Be2PH (Cmcm); r2SCAN+rVV10; net spin moment 0.0 μB/atom
ordered Li3HfZr2.5Ti0.5Ni4In3Pb (Cm); DFT-HSE06; net spin moment 0.0 μB/atom
GaTeI (Pmn21); HSE06+D3; net spin moment 0.0 μB/atom
CaRu2H6 (Pnma); DFT-r2SCAN; net spin moment 0.0 μB/atom